r2SCAN+U+rVV10 predicts that rhombohedral Fe4Rb3Cl12 in R-3, No. 148 has a density of 3.17 g/cm³.
DFT-r2SCAN predicts that tetragonal Ga2CdLa2 in P4/mbm, No. 127 has a density of 6.68 g/cm³, an energy above competing phases of 57 meV/atom, a cohesive energy of 3.51 eV/atom and a states at Fermi level of 0.84 per eV per atom.
DFT-PBE predicts that hexagonal NiCsI3 in P6_3/mmc, No. 194 has a density of 4.82 g/cm³, an energy above competing phases of 18 meV/atom and a cohesive energy of 2.57 eV/atom.
r2SCAN+U gives monoclinic TcVCa2O6 in P2_1/c, No. 14 a density of 4.83 g/cm³ and an energy above competing phases of 6 meV/atom.
DFT-r2SCAN predicts that orthorhombic CuLiAsO4 in Imma, No. 74 has a density of 5.00 g/cm³, an energy above competing phases of 43 meV/atom and a cohesive energy of 4.23 eV/atom.
r2SCAN+U predicts that orthorhombic CrFeMn2O6 in Ibca, No. 73 has a density of 5.01 g/cm³ and an energy above competing phases of 42 meV/atom.
r2SCAN+U gives cubic FeAgRb2F6 in Fm-3m, No. 225 a density of 4.58 g/cm³ and an energy above competing phases of -18 meV/atom.
r2SCAN+rVV10 gives cubic AgDy3C in Pm-3m, No. 221 a density of 8.81 g/cm³ and a states at Fermi level of 1.142 per eV per atom.
r2SCAN+rVV10 gives tetragonal CsICl4 in I4/mcm, No. 140 a density of 3.02 g/cm³, an energy above competing phases of 35 meV/atom and a cohesive energy of 2.31 eV/atom. Experimentally, CsICl4 (phase not stated) has a density of 3.374 g/cm³ (263 K).
DFT-r2SCAN gives tetragonal Au3Ca5 in I4/mcm, No. 140 a density of 5.92 g/cm³, an energy above competing phases of -1 meV/atom, a cohesive energy of 3.30 eV/atom and a states at Fermi level of 0.56 per eV per atom.
r2SCAN+rVV10 predicts that rhombohedral Cr3LuSe6 in R-3, No. 148 has a density of 6.12 g/cm³, an energy above competing phases of 36 meV/atom and a cohesive energy of 4.32 eV/atom.
r2SCAN+U predicts that SrMoO3 in P-1 has a density of 5.99 g/cm³ and an energy above competing phases of -37 meV/atom. As measured, SrMoO3 (perovskite, Pm-3m) has a density of 6.12 g/cm³ (from unit-cell volume).
DFT-r2SCAN gives KLiZrF6 in P4/nmm a density of 3.09 g/cm³ and a cohesive energy of 5.15 eV/atom.
DFT-r2SCAN predicts that hexagonal Re3WN in P6_3mc, No. 186 has a density of 19.41 g/cm³, an energy above competing phases of 77 meV/atom, a cohesive energy of 7.19 eV/atom and a states at Fermi level of 0.57 per eV per atom.
DFT-r2SCAN gives tetragonal Al2ScGd in P4/mmm, No. 123 a density of 4.93 g/cm³, an energy above competing phases of 40 meV/atom, a cohesive energy of 4.24 eV/atom and a states at Fermi level of 0.30 per eV per atom.
DFT-r2SCAN predicts that HfTa4Si in P3m1 has a density of 14.62 g/cm³, a cohesive energy of 7.19 eV/atom and a states at Fermi level of 0.86 per eV per atom.
DFT-PBE gives tetragonal BiOF in I4mm, No. 107 a density of 8.27 g/cm³, an energy above competing phases of 48 meV/atom and a cohesive energy of 4.02 eV/atom. Measurements on BiOF (zavaritskite, P4/nmm) find a density of 9 g/cm³ (measured specific gravity).
r2SCAN+U predicts that monoclinic V2CrO6 in Pc, No. 7 has a density of 4.64 g/cm³.
DFT-r2SCAN gives rock-salt YTe a density of 6.14 g/cm³, an energy above competing phases of 36 meV/atom, a cohesive energy of 4.71 eV/atom and a states at Fermi level of 0.57 per eV per atom.
DFT-r2SCAN predicts that cubic FeN in F-43m, No. 216 has a density of 5.30 g/cm³ and a cohesive energy of 4.88 eV/atom.
r2SCAN+rVV10 predicts that orthorhombic La2CH2 in Pnma, No. 62 has a density of 5.68 g/cm³, a cohesive energy of 4.47 eV/atom and a states at Fermi level of 0.055 per eV per atom.
DFT-r2SCAN predicts that orthorhombic ThB in Cmcm, No. 63 has a density of 9.76 g/cm³, an energy above competing phases of 77 meV/atom, a cohesive energy of 6.40 eV/atom and a states at Fermi level of 0.81 per eV per atom.
DFT-r2SCAN predicts that monoclinic WTl4O5 in P2_1, No. 4 has a density of 7.25 g/cm³, an energy above competing phases of 36 meV/atom and a cohesive energy of 4.45 eV/atom.
DFT-PBE gives tetragonal InCsTe2 in I4/mcm, No. 140 a density of 4.98 g/cm³, an energy above competing phases of 22 meV/atom and a cohesive energy of 2.70 eV/atom.